[rev-vdW-DF2] 6-layer MoS2 stacked AbA BcB CaC BcB CaC AbA from bottom to top, site order: bottom to top, uppercase = anion (remark: not checked against measurements): lattice parameter fixed to that of the isolated monolayer = 3.163 Å, change in electrostatic potential from the bottom vacuum to the top vacuum = -189.9 mV, out-of-plane 2D polarization (positive upward) = -1.681 pC/m
[optB86b-vdW] bilayer of HfSSe (Se-Hf-S from the bottom) on HfSSe (S-Hf-Se from the bottom) sliding from AbC AcB to AbC BaC stacking, site order: bottom to top, uppercase = anion (remark: not checked against measurements): lattice parameter fixed to that of the isolated monolayer = 3.669 Å, change in the electrostatic potential rise from the vacuum below to the vacuum above = -165.9 mV, reversible 2D polarisation P⊥ (half the absolute change in perpendicular dipole moment per unit area) = 0.734 pC/m, single-layer 2D elastic constant C11 = 78.3 N/m, single-layer 2D elastic constant C12 = 15.2 N/m